DFT results

Task: estimate the r2SCAN result for NiAgCu4(10-10) (P-3m1, trigonal) (9.0 Å thick).
Answer: electronic DOS in a window of about ±0.2 eV centered on the Fermi energy 0.469 states/eV per atom and spin polarization near the Fermi level -31.25 %

Task: estimate the MEAM (force field) result for Co2Ni3Al2 (C2/m, monoclinic).
Answer: VRH shear modulus G 64.64 GPa, VRH Young's modulus 173.2 GPa, VRH Poisson's ratio 0.339, vL (polycrystal) 6.126 km s⁻¹, transverse elastic wave velocity in the polycrystal 3.020 km s⁻¹ and elastic-constant Debye temperature TD 445.4 K

Q: What does HISS give for Ti4Nb4Mo4CoCu3 (P-43m) (remark: doubtful: it includes the strain energy of another functional's geometry)?
A: The formation energy referenced to the F-43m phases of TiNbMoCo and TiNbMoCu is -50.06 meV/atom.

Q: What does r2SCAN give for Ba4SnS5 (I4/m, tetragonal) (remark: doubtful)?
A: The electron band mass is 0.30 m_0.

Task: estimate the PET-OMat-S (machine-learned potential) result for Zr4PtGa (I422, tetragonal).
Answer: elastic modulus C44 38.22 GPa, VRH Poisson's ratio 0.385, vL (polycrystal) 4.134 km s⁻¹, transverse elastic wave velocity in the polycrystal 1.788 km s⁻¹ and elastic-constant Debye temperature TD 219.9 K

Q: What does HSE06 give for RhNi3Si2(010) (Pmc2_1, orthorhombic) (13.8 Å thick) (remark: doubtful: it includes the strain energy of another functional's geometry)?
A: The surface energy per unit area is 2.3 J/m².

Q: What does r2SCAN give for Nb2W4Mo3 (P-3m1)?
A: The unit-cell parameter a is 4.512 angstrom and the c is 8.295 angstrom.

Q: What does r2SCAN give for WTi2O6(10-10) (P-31m, trigonal) (12.9 Å thick)?
A: The surface energy per unit area is 1.5 J/m².

Q: What does HSE06+D3(BJ) give for a sheet of Zr3TiTe8 (R-3m) (1 layer)?
A: The electron work function is 4.9 eV.

Task: estimate the mTASK result for a neutral cadmium vacancy in BeCdSe2 (I-42d, tetragonal) (simulation box of 32 atoms).
Answer: net μ_spin per cell 2 μB and largest atomic spin magnetic moment 0.326 μB

Task: estimate the HSE06 result for Zn substituting for Ag (site 2 of 2) in Ag3NbSe2Te2 (Cmm2) (1 in 12) (remark: doubtful: it includes the strain energy of another functional's geometry).
Answer: substitution energy 0.1 eV

Q: What does HSE06 give for the (110) surface of RhZnSb (F-43m) (12.8 Å film)?
A: The electron work function is 4.6 eV.

Q: What does r2SCAN give for the (111) surface of Ti6In2N (Fm-3m) (19.1 Å film)?
A: The electron work function is 4.5 eV.

Q: What does rMS-RPBEl give for the (100) surface of Ti2Pt2Pd (P4/mbm) (7.3 Å film)?
A: The electronic DOS in a window of about ±0.2 eV centered on the Fermi energy is 1.030 states/eV per atom.

Task: estimate the rVV10 result for a neutral selenium vacancy (site 2 of 4) in SnPt2S2Se4 (P3m1, trigonal) (36-site supercell, all Δμ = 0 relative to the elemental phases).
Answer: defect formation energy 1.9 eV

Task: estimate the HSE06 result for Fe3PtPd2 (Pmmm, orthorhombic).
Answer: computed bandgap energy 0.0 eV

Task: estimate the r2SCAN+rVV10 result for Ni8Sb(001) (I4/mmm, tetragonal) (5.4 Å thick).
Answer: electron work function 4.9 eV

Q: What does SG4 give for Li2SrAsH(100) (Cmcm, orthorhombic) (8.4 Å thick)?
A: The electron affinity (EA) is 2.1 eV.

Task: estimate the OFR2 result for substitutional indium on the gallium site (site 1 of 2) in Mg2Ga (P31c, trigonal) (1 out of 18) (remark: doubtful: the cells may differ in a second way, such as a distortion that only some of them made, so their differences needn't come from the stated change).
Answer: substitution energy 0.4 eV

Q: What does PBEsol give for YScO4 (Cm)?
A: The E_f is -3.0 eV per atom.

Task: estimate the PBEsol result for substitutional potassium on the cesium site in CsHO (Pnma, orthorhombic) (1 out of 16).
Answer: computed largest energy gap near the Fermi level 3.892 eV and computed energy of the lowest unoccupied state relative to the highest occupied state 3.892 eV

Task: estimate the r2SCAN result for Mg2PbF6(10-11) (P-31m, trigonal) (10.3 Å thick).
Answer: surface energy per unit area 0.5 J/m²

Task: estimate the HSE06 result for Hf2Zr2GaSi (C2).
Answer: vL (polycrystal) 5.273 km s⁻¹, transverse elastic wave velocity in the polycrystal 3.177 km s⁻¹ and elastic-constant Debye temperature TD 388.0 K

Q: What does HSE06 give for a two-dimensional crystal of copper(II) tetracyanidoborate (CuB2C8N8)?
A: The unit-cell parameter a is 7.188 angstrom, the unit-cell parameter b is 13.30 angstrom and the vertical height h between the lowest and highest atoms is 9.871 angstrom.

Q: What does PBEsol give for CdAtCl (C2)?
A: The mass per unit volume is 5.115 g/cm3, the average nearest-neighbour interatomic distance is 2.617 angstrom, the average nearest-neighbor distance around At (CN = 2) is 2.843 angstrom and the average nearest-neighbor distance around Cl (CN = 2) is 2.505 angstrom.

Q: What does PBEsol give for MgCo4Ga3(11-20) (R-3m, rhombohedral) (8.1 Å thick)?
A: The surface energy per unit area is 2.0 J/m².

Task: estimate the HSE06 result for Mg2AsN3 (Cmc2_1, orthorhombic).
Answer: computed largest energy gap near the Fermi level 4.156 eV and computed energy of the lowest unoccupied state relative to the highest occupied state 4.156 eV

Task: estimate the PBEsol result for half-Heusler ScNiBi(110) (10.9 Å thick).
Answer: electron work function 3.8 eV

Q: What does PBEsol give for the (10-10) surface of Sc3RuGa2Al3 (P-62m) (5.7 Å film)?
A: The surface energy per unit area is 1.7 J/m².

Q: What does HSE12 give for BaTeI (C2/m, monoclinic)?
A: The computed largest energy gap near the Fermi level is 2.019 eV and the computed energy of the lowest unoccupied state relative to the highest occupied state is 2.019 eV.

Q: What does PET-OMat-S (machine-learned potential) give for substitutional gold on the silver site in Ca2Ag (I4/mmm, tetragonal) (1 out of 9)?
A: The substitution energy is -1.1 eV.

Q: What does PET-OMat-S+D3(BJ) (machine-learned potential) give for substitutional beryllium on the nitrogen site in CN (Pnnm, orthorhombic) (1 out of 16)?
A: The substitution energy is 2.4 eV.